Compound & Symmetry & Case & Functional & Remark & Specific surface energy [J m⁻²] & measured \\
\hline
4H hexagonal Ag & - & (0001) surface plane, 11.7 Å film & SCC-DFTB (tight binding) & - & 1.08 & Ag (Fm-3m): mean surface energy 1.12 J/m² (solid at melting point) \\
monoclinic ordered Ta$_{0.5}$Nb$_{0.5}$C & C2/m & (100) surface plane, 15.7 Å film & SevenNet-0 (machine-learned potential) & - & 2.75 & - \\
monoclinic W$_{6}$C$_{5}$ & C2/m & (010) surface plane, 4.6 Å film & PET-MAD-S 1.6 (machine-learned potential) & - & 2.97 & - \\
hexagonal HfMoN$_{2}$ & P-6m2 & (11-20) surface plane, 8.9 Å film & PET-OMat-S (machine-learned potential) & - & 1.02 & - \\
tetragonal RuIr & P4/mmm & (110) surface plane, 3.8 Å film & GGA-PBE & - & 3.02 & - \\
rhombohedral ordered Ga$_{0.5}$Al$_{0.5}$Sb$_{0.25}$As$_{0.75}$ & R3m & (11-20) surface plane, 8.3 Å film & DFT-LDA & doubtful: it includes the strain energy of another functional's geometry & 0.75 & - \\
Ge2Sb2Se5 & Cm & (010) surface, 11.2 Å film & PET-MAD-S 1.6 (machine-learned potential) & - & 0.03 & - \\
Heusler MnRh$_{2}$Sn & Fm-3m & (110) surface plane, 4.4 Å film & PET-OMat-S (machine-learned potential) & - & 1.41 & - \\
cubic SrF2 & Fm-3m & (311) surface, 10.6 Å film & PW91 & doubtful: it includes the strain energy of another functional's geometry & 0.81 & SrF2 (fluorite, Fm-3m): surface energy 0.42 J/m² (controlled cleavage) \\
L12 ScPt3 & Pm-3m & (111) surface, 4.6 Å film & AM05 & doubtful: it includes the strain energy of another functional's geometry & 2.13 & - \\
InGaO3 & R-3 & (0001) surface, 14.3 Å film & PBE+D3(BJ) & doubtful: it includes the strain energy of another functional's geometry & 1.36 & - \\
hexagonal VN & P6$_{3}$mc & (11-20) surface plane, 8.9 Å film & GGA-PBEsol & - & 1.77 & - \\